First-principles data

BEEF-vdW run on CdCu₂SiSe₄ (space group I4̄2m, #121) finished: formation energy = -0.38 eV per atom
HSE06+D3(BJ) run on ordered GaSe₀.₅S₀.₅ (space group P3m1, #156), +1.5% uniaxial strain along [1-100], other dimensions held finished: calculated direct band gap = 2.039 eV, strain energy Es = 1.773 meV atom⁻¹, uniaxial stress σ (positive in tension) = 1.690 GPa
GGA-PBEsol run on TiIn (space group Pnma) finished: volume per atom = 18.7 Å3/atom
HSE run on SrZn5 (space group P6/mmm), on the lattice of SrPt5 finished: density of states N(E) averaged over approximately EF ± 0.2 eV = 0.301 states/eV per atom